We ran DFT-PBE on tetragonal WMoO6 in P4/nmm, No. 129 (-0.5% biaxial strain in the (001) plane) and found that its mean atomic volume is 14.4 A^3/atom.